First-principles data

Task: estimate the r²SCAN ΔSCF on r²SCAN+rVV10 geometries result for a Cl atom (in Cl3W; bonded to W, and to 3 Mo of the surface) of the adsorbed product of the step WCl4* → WCl3* + Cl* (earlier: WCl5 dissociates at its bond to Cl) on bare Mo(110) surface (surface coverage 0.89 nm⁻²) (remark: its lab check passed, but had no case like this; the product may have lower forms).
Answer: core-level Cl 2p3/2 binding energy (from the Fermi level, calibrated to one measured line) 199.72 eV

Q: What does r²SCAN ΔSCF on r²SCAN+rVV10 geometries give for a Cl atom (in BClH2N; bonded to B) of the adsorbed product of the step O-BCl2* + NH3 → O-BCl(NH2)* + HCl (earlier: BCl3 binds at O-H and loses Cl as HCl) on hydroxylated α-cristobalite SiO2(101) (single silanols, 4.9 OH/nm²) (surface coverage 0.61 nm⁻²) (remark: its lab check passed, but had no case like this; the product may have lower forms)?
A: The core-level Cl 2p3/2 binding energy (from the vacuum level of the adsorbate-free surface, calibrated to one measured line) is 205.82 eV.

Task: estimate the HSE06 ΔSCF on r²SCAN+rVV10 geometries result for a Cl atom (bonded to Al, and to Si of the surface) of intact adsorbed AlMe2Cl on clean Si(100)-p(2×2) surface with asymmetric dimers (surface coverage 0.85 nm⁻²) (remark: its lab check passed, but had no case like this; partly dissociated, with a bond stretched by over 18%; at best metastable, as a reacted form is lower).
Answer: core-level Cl 2p3/2 binding energy (from the vacuum level of the adsorbate-free surface, calibrated to one measured line) 204.54 eV

Task: estimate the r²SCAN ΔSCF on r²SCAN+rVV10 geometries result for a Cl atom (bonded to Al, and to Al of the surface) of intact adsorbed AlCl3 on amorphous Al2O3 with 7.2 F per nm² (coverage 0.90 per nm²) (remark: its lab check passed, but had no case like this; one small patch, and a learned potential made the glass; the surface is metastable, as it has a lower form; a bond of the surface opens).
Answer: core-level Cl 2p3/2 binding energy (from the vacuum level of the adsorbate-free surface, calibrated to one measured line) 206.15 eV

Task: estimate the PBEsol ΔSCF on r²SCAN+rVV10 geometries result for a Cl atom (bonded to 3 Ru of the surface) of the adsorbed product of the step MoOCl4 → MoOCl3* + Cl* on bare Ru(0001) surface (surface coverage 0.99 nm⁻²) (remark: its lab check passed, but had no case like this; the product may have lower forms).
Answer: core-level Cl 2p3/2 binding energy (from the Fermi level, calibrated to one measured line) 198.95 eV

Q: What does PBEsol ΔSCF on r²SCAN+rVV10 geometries give for a Cl atom (bonded to Hf; accepting an H bond from O; one of 3 alike) of intact adsorbed HfCl4 on a-HfO2 (6.7 OH/nm²) (surface coverage 0.84 nm⁻²) (remark: its lab check passed, but had no case like this; one small patch, and a learned potential made the glass)?
A: The core-level Cl 2p3/2 binding energy (from the vacuum level of the adsorbate-free surface, calibrated to one measured line) is 203.08 eV.

Task: estimate the r²SCAN ΔSCF on r²SCAN+rVV10 geometries result for a Cl atom (bonded to Si) of intact adsorbed SiCl4 on pristine NiSi(010) in the Pnma setting with b as the smallest lattice parameter (surface coverage 0.89 nm⁻²) (remark: its lab check passed, but had no case like this; the thin slab distorts; the surface is metastable, as it has a lower form; at best metastable, as a reacted form is lower; a charge-transfer final state, so the main line may lie higher).
Answer: core-level Cl 2p3/2 binding energy (from the Fermi level, calibrated to one measured line) 199.56 eV

Task: estimate the RPBE ΔSCF on r²SCAN+rVV10 geometries result for a Cl atom (bonded to Si; one of 2 alike) of intact adsorbed SiCl2 on bare, unpassivated (110) RuAl (surface coverage 1.00 nm⁻²) (remark: its lab check passed, but had no case like this; at best metastable, as a reacted form is lower).
Answer: core-level Cl 2p3/2 binding energy (from the Fermi level, calibrated to one measured line) 198.46 eV

Task: estimate the HSE06 ΔSCF on r²SCAN+rVV10 geometries result for a Cl atom (bonded to Mo, and to Ga of the surface; accepting an H bond from O) of intact adsorbed MoO2Cl2 on a-InGaZnO4 (6.9 OH/nm²) (surface coverage 0.86 nm⁻²) (remark: its lab check passed, but had no case like this; one small patch, and a learned potential made the glass; the surface is metastable, as it has a lower form; partly dissociated, with a bond stretched by over 18%; at best metastable, as a reacted form is lower; a bond of the surface opens).
Answer: core-level Cl 2p3/2 binding energy (from the vacuum level of the adsorbate-free surface, calibrated to one measured line) 203.69 eV

Task: estimate the PBEsol ΔSCF on r²SCAN+rVV10 geometries result for a Cl atom (in Cl5W; bonded to W; Cl-W 2.25 Å; one of 2 alike) of reacted WCl6 (split into Cl5W (on Ir and O) and Cl (on Ir)) on (2×2) phase of fcc-site O on Ir(111) at 1/4 ML coverage (surface coverage 0.98 nm⁻²) (remark: its lab check passed, but had no case like this; other products may be lower).
Answer: core-level Cl 2p3/2 binding energy (from the Fermi level, calibrated to one measured line) 198.13 eV

Task: estimate the RPBE ΔSCF on r²SCAN+rVV10 geometries result for a Cl atom (in CH3Cl2Si; bonded to Si, and to Rh of the surface; one of 2 alike) of reacted SiMeCl3 (split into CH3Cl2Si (on Rh) and Cl (on Rh)) on bare Rh(111) surface (surface coverage 1.01 nm⁻²) (remark: its lab check passed, but had no case like this; other products may be lower).
Answer: core-level Cl 2p3/2 binding energy (from the Fermi level, calibrated to one measured line) 199.06 eV